First-principles data

Compound	Symmetry	Functional	Remark	Result
OPtSn	P-1, No. 2	r2SCAN+rVV10	-	E_form -1.11 eV/atom
AgOPt3	P4/nmm, No. 129	r2SCAN	-	atomic volume 14.9 Å³ per atom
CuFe3LiSe4	P-43m, No. 215	r2SCAN	the magnetic order is undecided	net magnetization 0.44 μB per atom
Cu2MoO5	I41/a	r2SCAN	-	net magnetization 0.00 μB per atom
Mn2V5Zn3	P4/nmm, No. 129	r2SCAN	-	E_form -0.05 eV/atom
ZnSnMo2O6	R3	r2SCAN+U	-	site magnetic moment (max.) 1.78 μB; magnetization 0.00 T; energy advantage of parallel spin alignment over the best alternative arrangement -1 meV per magnetic atom
Ga3P4	Cm, No. 8	r2SCAN+rVV10	-	mass density 3.94 g/cm^3; energy relative to the most stable decomposition products 27 meV per atom; cohesive energy per atom 3.74 eV/atom
AgCo5O8	I-4m2	r2SCAN+U	-	mass density 6.41 g/cm^3; energy relative to the most stable decomposition products 85 meV per atom
LiO12Ta12	P4/mmm, No. 123	PBEsol	-	E_form -1.98 eV/atom
PtSb4Zr2	P21/m, No. 11	r2SCAN+rVV10	-	mass density 8.99 g/cm^3; energy relative to the most stable decomposition products 86 meV per atom; cohesive energy per atom 4.85 eV/atom; total DOS at the Fermi energy 0.31 per eV per atom
Cs3SiTe3	C2/m	diffusion Monte Carlo on cohesion (with LDA's fixed nodes, against r2SCAN)	-	ΔE_coh (DMC − DFT) 0.13 eV/atom
CaHf2MnSe6	C2/m, No. 12	r2SCAN	-	atomic volume 26.3 Å³ per atom
Na7In2IO10	C2/m	r2SCAN	-	atomic volume 12.4 Å³ per atom
AlFeGe2La	P3m1, No. 156	r2SCAN	-	site magnetic moment (max.) 3.07 μB; magnetization 0.00 T; abs(P(EF)) 0.00 %; energy advantage of parallel spin alignment over the best alternative arrangement -118 meV per magnetic atom
(101) Mn4NiPt3 surface	I4/mmm, No. 139	r2SCAN	-	E_surf 1.80 J m-2
Bi2IrO7	P-1	r2SCAN+rVV10	-	atomic volume 12.7 Å³ per atom
As4CsSr4Y	Pmn21, No. 31	r2SCAN	-	atomic volume 37.1 Å³ per atom
AlBCo	Cmcm, No. 63	r2SCAN	-	net magnetization 0.00 μB per atom
Ra2Sb2Te3	R-3m, No. 166	rev-vdW-DF2	-	net magnetization 0.00 μB per atom
MoO5W	P-1, No. 2	r2SCAN+rVV10	-	mass density 7.34 g/cm^3; energy relative to the most stable decomposition products 15 meV per atom; cohesive energy per atom 6.33 eV/atom; total DOS at the Fermi energy 0.10 per eV per atom
Be3P4Zn3	Pm, No. 6	AFQMC on the volume (with the RPA's size correction)	-	equilibrium volume V0 from auxiliary-field QMC 16.12 Å³ per atom; AFQMC volume correction 0.8 %; AFQMC bulk modulus 79 GPa
HfN3W	Pnma, No. 62	PBEsol	-	theoretical bandgap energy 0.00 eV
Sr2NiGa5Si	Amm2	r2SCAN	-	mass density 5.62 g/cm^3; energy relative to the most stable decomposition products 50 meV per atom; cohesive energy per atom 3.50 eV/atom; total DOS at the Fermi energy 0.33 per eV per atom
perovskite CaNbO3	-	r2SCAN	-	modulus of rigidity 82 GPa; Young's modulus E 214 GPa